cluster of 5 Sb atoms on a MoSe2 monolayer, without surface reaction by r2SCAN+rVV10 (remark: this method missed its lab check) => energy of the heaped or upright form less the flat-lying form -0.93 eV
In cluster of 6 atoms on the Si(111) surface, each top Si site bearing a single CH3, without surface reaction by rev-vdW-DF2 (remark: the same calculation in r2SCAN+rVV10 missed its lab check; may include a change of the surface itself) => energy of the heaped or upright form less the flat-lying form -0.16 eV
a 3-atom Zn cluster on monolayer 1T-HfS2, unreacted with the surface by r2SCAN+rVV10 (remark: this method missed its lab check; the flat form isn't level) => energy of the heaped or upright form less the flat-lying form 0.87 eV
2-atom Nb cluster on bare β-Si3N4(0001), without surface reaction by HSE06+D3(BJ)//r2SCAN+rVV10 (remark: the same calculation in r2SCAN+rVV10 missed its lab check; an atom lies within the surface; the surface is metastable, as it has a lower form; the flat form isn't level) => energy of the heaped or upright form less the flat-lying form -0.34 eV
Mg_2 cluster on α-cristobalite SiO2(101) (2.4 OSiMe3/nm², 2.4 OH/nm²), without surface reaction by HSE06+D3(BJ)//r2SCAN+rVV10 (remark: the same calculation in r2SCAN+rVV10 missed its lab check; an atom lies within the surface) => energy of the heaped or upright form less the flat-lying form -0.18 eV
a 5-atom Zn cluster on bare TiN(100), unreacted with the surface by RPBE (remark: the same calculation in r2SCAN+rVV10 missed its lab check; a larger cell may hold a lower, longer shape) => energy of the heaped or upright form less the flat-lying form 0.04 eV
a 4-atom Sn cluster on bare wurtzite ZnO(10-10), unreacted with the surface by HSE06+D3(BJ)//r2SCAN+rVV10 (remark: the same calculation in r2SCAN+rVV10 missed its lab check) => energy of the heaped or upright form less the flat-lying form 0.77 eV